Simulation summary

HgCdSe2 [P-4m2] / r²SCAN+D3(BJ) / elastic Debye temperature 154.7 K